First-principles data

- RnF$_3$ in P2$_1$/c, #14, using the XeF$_3$ cell parameters: HSE06+D3(BJ) calculated direct band gap 4.263 eV
- ZrMgS$_2$ in P6$_3$/mmc, #194: PBEsol calculated direct band gap 1.065 eV